Formula & System & Method & Remark & XPS chemical shift of Hf 4f7/2 with respect to Hf bonded to 4 N in TDMAHf vapor [eV] \\
\hline
fluorinated monoclinic HfO₂(001) surface with 7.6 bridging F atoms per nm² & Hf atom (bonded to 4 N, and to O and F of the surface) of intact adsorbed Hf(NMe2)4, θ = 0.95 nm⁻² & PBEsol ΔSCF on r2SCAN+rVV10 geometries & not checked against measurements; one of several forms of this termination; the surface is metastable, as it has a lower form; less sure for a transition metal in a compound & 1.33 \\